[HSE] w-aluminum nitride, defect pair of Be substituting for Al and Y substituting for Al, most stable geometry for each charge state (remark: not checked against measurements): minimum principal component of the elastic dipole tensor for q = 0 (positive = expansive) = 6.1 eV, median of the three elastic dipole tensor eigenvalues for the defect with charge 0 (positive when the crystal tends to expand) = 8.5 eV, largest eigenvalue of the defect force-dipole tensor at charge 0 (positive when the defect expands the lattice) = 12.8 eV
[r²SCAN+rVV10//rev-vdW-DF2] decomposition of chemisorbed or physisorbed Hf(NH2)Br2 to surface-bound Hf(NH2)Br and Br on Hf/N-terminated HfN(100) (remark: the same calculation in rev-vdW-DF2 missed its lab check): Ea from the adsorbed reactant = 0.23 eV
[GGA-PBEsol] hydroxylated (101) face of α-cristobalite SiO2 with 4.9 OH nm⁻² present as single silanols, band of the Hf-O stretch of OH bonded to Hf (mixed with the bend of OH bonded to Hf; the 2nd highest in wavenumber of 3 such; one mode per cell) at the reacting site before the step Hf-O-H* + AlMe3 → Hf-O-AlMe2* + CH4 (earlier: HfCl4 binds at O-H and loses Cl as HCl, then H2O replaces the grafted group's Cl with OH, releasing HCl (three times)), 1.6 nm² per periodic cell (remark: not checked against measurements; less sure, as it couples to atoms that were held): out-of-plane IR intensity per cell = 1.4 km/mol
[RPBE on rescaled rev-vdW-DF2 geometries] N-terminated ε-TaN(10-11) with one Ta atom 3.7 Å below the surface replaced by W (remark: the same calculation in rev-vdW-DF2 missed its lab check on pure metals): substitution energy of W for Ta relative to bulk W and bulk Ta = 2.19 eV
[rev-vdW-DF2//r²SCAN+rVV10] Ge(111), with one H on each top Ge atom, reaction Ge-H* + InMe3 → Ge-InMe2* + CH4 (ligand exchange on a hydrogen-ended surface), 1.25 nm² cell (remark: not checked against measurements): Ea (relative to the adsorbed state) = 0.85 eV, relative energy of the transition state (zero = separated reactants) = 0.45 eV, ΔE‡_rev (adsorbed products) = 2.02 eV, energetic span δE, max(Ej − Ei) with state j after state i, desorption included = 0.85 eV
[r²SCAN] IrAl in Pm-3m, Sc migration by the vacancy mechanism, on Ir's site, paired with a vacancy of Ir: scandium Bader net charge in the minimum-energy state = 1.43 e, local magnetic moment on Sc in the most stable configuration = 0 μ_B, ground-state relaxation volume = 2.2 Å3, minimum Sc-Al distance in the ground state = 2.70 angstrom, minimum Sc-Ir distance in the ground state = 2.90 angstrom
[HSE] A-lanthana, defect pair of Y substituting for La and Y substituting for La, charge -1, spin 1/2, about C1 symmetry, nucleus: Y with 7 O at 2.23 to 2.78 Å, part of the defect, 7.2 Å from the atom with the most spin (remark: the defect's images may have set the spin's place; the isotropic part lacks core polarization): ⁸⁹Y Fermi contact coupling a_iso = 0.12 MHz, ⁸⁹Y dipolar hyperfine coupling constant T (A∥ = A_iso + 2T) = 0.02 MHz
[HSE] B1 lead(II) selenide, interstitial W (remark: this charge state isn't settled): nearest-neighbour W–Se distance, charge state +4 = 2.44 angstrom, nearest-neighbour W–Se distance, charge state +3 = 2.44 angstrom
[r²SCAN on HSE06 geometries] baddeleyite-type hafnia, Ag substituting for Hf, charge 0, spin 1/2, about C1 symmetry, nucleus: Hf with 7 O at 2.04 to 2.26 Å, 2.1 Å from the atom with the most spin (remark: the isotropic part lacks core polarization): A_iso(¹⁷⁷Hf) = -20.0 MHz, dipolar ¹⁷⁷Hf hyperfine coupling constant T (A∥ = a_iso + 2T) = -0.76 MHz
[r²SCAN] amorphous 10:1:1 indium-gallium-zinc oxide, O atom (bonded to 3 In and 1 Zn; 2.74 Å from the defect) at an O vacancy holding two H (charge 0; as two H on metals; the missing O was bonded to 3 In and 1 Ga; nearest metals Ga at 1.8 Å, In at 2.3 Å, In at 2.4 Å, In at 2.5 Å and In at 3.6 Å) (remark: such values missed their lab check; a learned potential made the glass; includes a lasting rearrangement of the glass; the sign means little, as η is near 1): electric quadrupole coupling constant C_Q of the O-17 nucleus = -1.27 MHz, EFG asymmetry parameter η = 0.97
[r²SCAN] anatase (titania), Ti vacancy, spin state with total moment 1 μB for defect charge -1 and 0 μB for defect charge -2, metastable form of the defect at charge -2 (remark: one charge is never the lowest (negative U); this method missed its lab check): transition level ε(1-/2-) measured from the VBM = 1.50 eV, transition level ε(1-/2-) measured down from the CBM = 1.02 eV
[PBEsol on HSE06 geometries] beta-gallium(III) oxide in C2/m, defect pair of N substituting for O and Zn substituting for Ga, charge +2, spin 1, on the Ga site with 4 O at a mean 1.84 Å and the O site with 3 Ga at a mean 1.91 Å, about C1 symmetry, nucleus: O with 1 N at 1.27 Å and 1 Ga at 2.05 Å, 1.27 Å from the atom with the most spin (remark: the ground state is unsure): isotropic hyperfine interaction with the oxygen-17 nucleus = -8.99 MHz, A_dip(¹⁷O) (A∥ = A_iso + 2A_dip) = 18.5 MHz, quadrupolar coupling constant χ of oxygen-17 = -7.74 MHz, N↑ − N↓ in the atom's Voronoi cell = 0.432 electrons